Simulation summary

| Crystal | Case | Method | d_TS(O-H), breaking bond [Å] | Magnitude of the imaginary vibrational wavenumber at the saddle point, slab kept rigid [cm⁻¹] | net adsorbate charge at the transition state from Bader analysis [e] | Zero-point energy correction to the forward activation energy [eV] |
|---|---|---|---|---|---|---|
| the reaction HCOOH* → HCOO* + H* on Mo(321) precovered with 1.2 PhEt per nm² | 1.67 nm² cell, PhEt: ethylbenzene | rev-vdW-DF2 | 1.32 | 1369 | -1.08 | -0.18 |
| the reaction CH3OH* → CH3O* + H* on Ru(0001) precovered with 0.6 cymene per nm² | 1.59 nm² cell, cymene: p-cymene | rev-vdW-DF2 | 1.42 | 1161 | -0.38 | -0.24 |